Calculated properties

When BaZrO₃ (perovskite, 8 f.u. cell, 1 Zn in place of Ba) (zero stress, P1, pseudocubic a ≤ b ≤ c) is calculated with PBEsol on r2SCAN+rVV10 geometries (remark: not checked against measurements), the a-axis Born effective charge averaged over the Zr atoms is 6.11 e, the average Z*_bb(Zr) is 5.87 e, the mean Born effective charge Z*_cc of Zr is 5.96 e, the a-axis Born effective charge averaged over the O atoms is -2.92 e, the average Z*_bb(O) is -2.84 e and the mean Born effective charge Z*_cc of O is -2.87 e.